First-principles data

Compound, Symmetry, Method, Result
AgIrLa2, #11, r2SCAN, field gradient Vzz (Ir) -15.9 ×10²¹ V/m²; field gradient's asymmetry (Ir) 0.75; quadrupole coupling size (Ir) 313 MHz; highest NQR line (Ir) 171 MHz
Fd-3m silicon(111) on Fd-3m germanium(111), -, r2SCAN+rVV10, work of separation 2.92 J/m²; interface dipole -0.18 eV